DFT results

According to r²SCAN, a Zn atom (neighbours O at 1.94, 1.96 and 2.07 Å; H at 1.62 Å; nearest metal Zn at 2.67 Å; 1.62 Å from the defect) at interstitial H (charge -1; as H on metal; nearest metals Zn at 1.6 Å, Zn at 1.7 Å, Ga at 2.7 Å, In at 2.9 Å and In at 3.3 Å) in amorphous InGaZnO₄ quenched at 3 K/ps (remark: not checked against measurements; a learned potential made the glass; usually not the lowest form at this charge; without the cell's charged background, about 0.2 eV higher per unit of positive charge; with the core hole its sign may differ) has an initial-state chemical shift of the Zn 1s binding energy from its mean in the defect-free film of 0.57 eV and a Zn 1s BE shift (initial state only, same atom, defective minus pristine) of 0.02 eV.